When a neutral O atom on N's site in clean InN(0001)-2×2 with In adatoms (1.30 nm² cell) is calculated with rev-vdW-DF2//r2SCAN+rVV10 (remark: r2SCAN+rVV10 missed its lab check; the polar slab has an unscreened field), the energy change on moving the atom from the sixth layer to the second layer is -0.70 eV and the E(layer 4) − E(layer 6) is -0.10 eV.